DFT results

Formula; Symmetry; System; Method; Result; measured
Ac1 Se3 Si1; P21/c; -; r2SCAN+rVV10; B0 44 GPa; -
Rb4Hf4SnO12; P-3m1; -; r2SCAN; "hydrogenic donor binding energy 117.5 meV; effective Bohr radius of a hydrogenic donor 5.3 Å; total (electronic + ionic) dielectric constant ε0 for screening of a point charge 12.0"; -
Ba3 O4 Zn1(010); Pmm2; -; r2SCAN; specific surface energy 0.47 J m-2; -
Fe2 O8 Ti3; P43212; ion: Li, by: interstitial, directions: 1; a learned potential (on structures that it relaxed and DFT didn't); lithium interstitial migration energy along the most favorable pathway (machine-learning potential) 1.85 eV; -
TiMo3N3; Pm-3m; -; r2SCAN; "density ρ 8.32 g/cc; ΔE vs. competing phases 67 meV atom⁻¹; E_coh 5.93 eV per atom; total density of states (TDOS) at EF 0.63 per eV per atom"; -
VS; P63/mmc; -; r2SCAN; "density ρ 4.40 g/cc; ΔE vs. competing phases -95 meV atom⁻¹; E_coh 5.13 eV per atom"; density 4.89 g/cm³ (hexagonal, theoretical density)
Mn2Ni4GaSn; P4/mmm; -; r2SCAN; magnetization M 1.20 μB/atom; -
Al2 Cu1 N4 P1; Pmn21; -; r2SCAN; formation energy from the elements -1.00 eV per atom; -